formula, space group, system, functional, remark, result
Ti2In5, No. 127, "(310) surface plane, top layer In, then Ti", r2SCAN meta-GGA, -, work function 4.2 eV
Cu2SnO3, Imm2, "(100) surface, ending in Cu2SnO3 over Cu2SnO3", r2SCAN meta-GGA, -, tensile surface stress averaged over directions 2.4 N/m
molybdenite (molybdenum(IV) sulfide), No. 194, complex of a S-site vacancy and Re substituting for Mo, HSE06 hybrid DFT, -, net spin moment (charge +1) 0 μB; net spin moment (charge 0) 1 μB; net spin moment (charge -1) 2 μB
CdZn3Se4, No. 38, Cd-site vacancy, HSE06 hybrid DFT, -, transition level above valence band (-1/-2) 0.80 eV; transition level below conduction band (-1/-2) 1.23 eV
indium tribromide, No. 148, "Mg substituting for In, in the growth environment that most promotes this defect", r²SCAN+rVV10 with HSE06 band edges, further charges may be stable, formation energy with Fermi level at valence band top (charge 0) 1.56 eV; formation energy with Fermi level at valence band top (charge -1) 2.98 eV
V4MoFe, No. 123, "(100) surface plane, top layer half a layer of V2Fe, then V2Mo", r2SCAN meta-GGA, -, tensile surface stress averaged over directions 1.5 N/m
BeCN2, I-4m2, "Sc on Be's site, in equilibrium with the phases into which the crystal would decompose", r²SCAN with HSE06 band edges, -, formation energy with Fermi level at valence band top (charge +1) 0.07 eV; formation energy with Fermi level at valence band top (charge 0) 3.11 eV; formation energy with Fermi level at valence band top (charge -1) 6.55 eV; formation energy with Fermi level at valence band top (charge -2) 11.20 eV; formation energy with Fermi level at valence band top (charge -3) 14.26 eV
titanium(IV) oxide(B), -, "Ti-site vacancy, most favourable growth environment for this defect, position 4i, (x, y, z) = (0.19, 0, 0.78)", r²SCAN with HSE06 band edges, -, formation energy with Fermi level in mid gap 5.12 eV